First-principles data

CaMg2WO6 [No. 14] by r2SCAN -> average distance from Ca to its 6 nearest neighbors 2.366 Å, average distance from Mg to its 6 nearest neighbors 2.190 Å
CaMg3F8 [Immm] by PBE -> average distance from Ca to its 6 nearest neighbors 2.227 Å